orthorhombic La5PdAg2 [Pbam, #55] by r2SCAN meta-GGA -> plasma frequency 2.15 eV, rms Fermi velocity 2.17 ×10⁵ m/s, resistivity times mean free path 24.8 ×10⁻¹⁶ Ω m², lowest plasma frequency 1.79 eV, highest plasma frequency 2.49 eV, resistivity times mean free path along best axis 19.9 ×10⁻¹⁶ Ω m²
Sc4RhPd2Au [R-3m] by r2SCAN meta-GGA -> permittivity at 633 nm (ε1) -4.2, permittivity at 633 nm (ε2) 7.8
tetragonal VPdPt2 [P4/mmm, #123] by r2SCAN meta-GGA -> interband ε2 (3 eV) 18, interband ε2 (5 eV) 5.9
monoclinic LiMnGe2O6 [C2/c, #15] by r²SCAN+U -> mean Bader charge (Li) 0.92 e, mean Bader charge (Mn) 1.89 e, mean Bader charge (Ge) 2.51 e, mean Bader charge (O) -1.30 e
NaGdSiS4 [P21] by r2SCAN meta-GGA -> net moment 0.00 μB/atom
BaPt2SbAs [P21/m] by r2SCAN meta-GGA -> quadrupole coupling size (Sb) 86.8 MHz, highest NQR line (Sb) 26.0 MHz, field gradient Vzz (As) -9.87 ×10²¹ V/m², field gradient's asymmetry (As) 0.24, quadrupole coupling size (As) 74.2 MHz, highest NQR line (As) 37.5 MHz
hexagonal Y5Sn3Ge [P63/mcm, #193] by r2SCAN meta-GGA -> interband ε2 (3 eV) 9.9, interband ε2 (5 eV) 9.8
cubic Ca3Ir4Ga4 [I-43m, #217] by r2SCAN meta-GGA -> electrons per atom (filled shells, Ir 5d) 8.2, band centre from the Fermi level (filled shells, Ir 5d) -2.69 eV, electrons per atom (filled shells, Ga 4s) 1.4, band centre from the Fermi level (filled shells, Ga 4s) -6.70 eV, electrons per atom (filled shells, Ga 4p) 2.5, band centre from the Fermi level (filled shells, Ga 4p) -2.83 eV
hexagonal CaAgBi [P63/mmc, #194] by r²SCAN+rVV10 -> field gradient Vzz (Ca) 0.29 ×10²¹ V/m², field gradient's asymmetry (Ca) 0.00, quadrupole coupling size (Ca) 0.287 MHz, highest NQR line (Ca) 0.062 MHz, field gradient Vzz (Ag) 11.0 ×10²¹ V/m², field gradient's asymmetry (Ag) 0.00
RbBiP2S6 [P21] by r²SCAN shifted to the HSE06 gap + SOC -> computed onset above band gap 0.09 eV, onset of direct absorption at 10 per μm 2.72 eV, direct absorption at 589 nm 0.00 per μm, efficiency of an ideal solar cell 0.5 μm thick by direct absorption 11.0 %
Sc4BiSbSe2 [P2/m] by r2SCAN meta-GGA -> wavelength (dip in reflectance) 630 nm, reflectance (dip in reflectance) 35 %
rhombohedral Cu3FeS8 [R-3, #148] by r2SCAN meta-GGA -> net moment 0.00 μB/atom
tetragonal GdFe2Ge2 [I4/mmm, #139] by r2SCAN meta-GGA -> mean interband ε2 from 800 to 2500 nm 25
orthorhombic K2CuBr2Cl [Cmcm, #63] by r²SCAN+rVV10 -> hole mass (along c) 3.8 m_e, hole mass (along b) 5.1 m_e, hole mass (along a) 25 m_e
Ca3CuON2 [P4/mmm] by r2SCAN meta-GGA -> elastic constant (C11) 165 GPa, elastic constant (C12) 62.3 GPa, elastic constant (C13) 51.4 GPa, elastic constant (C33) 248 GPa, elastic constant (C44) 46.4 GPa, elastic constant (C66) 66.5 GPa
CuAl [Cm] by r2SCAN meta-GGA -> unscreened plasma energy of free electrons 5.72 eV, least unscreened plasma energy over polarisations 5.67 eV, lowest plasmon 16.19 eV, plasmonic quality −ε1/ε2 at 633 nm 0.46, sunlight absorbed by an opaque piece 28 %, daylight through a 10 nm film 10 %